Simulation summary

At the GGA-PBEsol level, CMn2Ti3V [Fd-3m, cubic] shows a density of 6.05 g/cm³, an energy above competing phases of 80 meV/atom and a states at Fermi level of 0.95 per eV per atom. At the r²SCAN level, Au2TcTl5 [P-6, hexagonal] shows a density of 11.76 g/cm³, an energy above competing phases of 83 meV/atom, a cohesive energy of 2.90 eV/atom and a states at Fermi level of 0.54 per eV per atom. At the r²SCAN level, Ca2CuIn [Cmcm, orthorhombic] shows a density of 4.02 g/cm³, an energy above competing phases of 50 meV/atom, a cohesive energy of 2.94 eV/atom and a states at Fermi level of 0.42 per eV per atom. According to r²SCAN, Ca2O5Sc2 [Pbam, orthorhombic] has a density of 3.71 g/cm³ and a cohesive energy of 6.49 eV/atom. According to r²SCAN, ordered Ti3Ga0.5Al0.5 [Fm-3m, cubic] has a density of 4.86 g/cm³, an energy above competing phases of 21 meV/atom, a cohesive energy of 4.62 eV/atom and a states at Fermi level of 0.87 per eV per atom. At the r2SCAN+rVV10 level, FeGeTe3 [Cmc21, orthorhombic] (spin polarisation off) shows a density of 6.80 g/cm³, a cohesive energy of 3.22 eV/atom and a states at Fermi level of 1.129 per eV per atom. According to r²SCAN, RbNdTa2O6 [P1] has a density of 6.75 g/cm³, an energy above competing phases of 84 meV/atom and a states at Fermi level of 0.10 per eV per atom. According to r²SCAN, TiCrGe [P-62m] has a density of 6.34 g/cm³, an energy above competing phases of 8 meV/atom, a cohesive energy of 4.46 eV/atom and a states at Fermi level of 0.42 per eV per atom.